r2SCAN+rVV10 predicts that monoclinic Ge1 Se2 (P21/c) has a ΔH_f of -0.29 eV per atom. Measurements on Ge1 Se2 (phase not stated) find a formation enthalpy of -90 kJ/mol (298 K).

r2SCAN gives orthorhombic Cu1 Sn1 Ti2 (Ama2) a magnetic moment per atom of 0.00 Bohr magnetons per atom.

r2SCAN predicts that tetragonal B1 Sr2 (I4/mmm) has a ΔH_f of -0.19 eV per atom.

r2SCAN+rVV10 gives In3NbS6 (C2/m) a ΔH_f of -0.91 eV per atom.

r2SCAN predicts that the (11-20) surface of MnTcO3 (R3c) has a surface energy σ of 1.54 J/m^2.

r2SCAN predicts that orthorhombic As1 Ca2 Fe4 Si3 (Amm2) has a magnetic moment per atom of 0.00 Bohr magnetons per atom.

r2SCAN+U gives orthorhombic Co1 K1 O2 (Pna21) a mass per unit volume of 3.54 g/cm3 and an energy relative to competing phases of 25 meV atom⁻¹. In experiments on Co1 K1 O2 (tetragonal, P4/nmm), the density is 3.65 g/cm³ (powder, directly measured, not X-ray density).

r2SCAN+U gives monoclinic Al2 Ca1 Mn1 O6 (C2) a ΔH_f of -2.97 eV per atom.